formula	system	method	remark	reaction energy without zero-point or thermal corrections [eV]	Gibbs reaction energy at 200 °C, all gases at 1 bar each [eV]	Gibbs reaction energy at 300 °C, all gases at 1 bar each [eV]	Gibbs reaction energy at 400 °C, all gases at 1 bar each [eV]
reaction Ru(CH2CHCHCH2)(PhEt)(g) + 8 CH3OH(g) → Ru(s) + 8 CO(g) + 12 CH4(g)	PhEt: ethylbenzene	RPBE//rev-vdW-DF2	this method missed its lab check, putting depositions too far uphill	-3.18	-11.69	-13.21	-14.71
the reaction Rh(Me-amd)(CO)2(g) + 4 H2O(g) → Rh(s) + 2 CO2(g) + 2 HCN(g) + 2 CO(g) + 15/2 H2(g)	Me-amd: N,N'-dimethylacetamidinate	optB88-vdW//rev-vdW-DF2	this method missed its lab check, putting depositions too far uphill	6.35	-0.35	-1.40	-2.47
the reaction MoH2Cp2(g) + 10 H2O2(g) → Mo(s) + 10 CO2(g) + 16 H2(g)	-	rev-vdW-DF2	this method missed its lab check, putting depositions too far uphill	-26.36	-37.59	-39.34	-41.11
reaction IrCl(CO)3(g) + 1/6 B2H6(g) → Ir(s) + 1/3 BCl3(g) + 3 CO(g) + 1/2 H2(g)	-	r2SCAN+rVV10//rev-vdW-DF2	this method missed its lab check, putting depositions too far uphill	1.58	-0.31	-0.65	-1.00